{"compound": "ZrN", "space_group": "Fm-3m, no. 225", "system": "Cd hopping between interstitial positions", "method": "r2SCAN", "remark": "not checked against measurements", "migration energy for three-dimensional diffusion [eV]": 2.12, "solution energy at the highest saddle point, relative to bulk Cd [eV]": 13.73, "true interstitial energy above the ground-state configuration on a host lattice site [eV]": 1.31, "interstitial migration energy E_m along a path that never takes a substitutional site [eV]": 0.81}